How well do first-principles methods describe high-cristobalite AlPO4?

Lattice constant a: calculated: hybrid DFT (HSE06) 7.474 Å | experiment: 7.21 Å (high-cristobalite, high-temperature form)